{"formula": "Co3Ni2Si5", "sg": "P4/mmm", "xc": "r²SCAN", "a-axis length [Å]": 2.733, "cell parameter along the c axis [Å]": 14.29, "crystallographic density Dx [g/cm³]": 6.763, "average distance from each atom to its closest neighbor [Å]": 2.397}